With r²SCAN, we obtain for a (21-34)-oriented surface of ScZr₂Ni₂ in #148 (spin polarisation off) a work function of 3.64 eV.
With r²SCAN, we obtain for the (11-20) surface of Y3Ni2RhSb3 in P3m1 (no spin) a work function of 3.67 eV.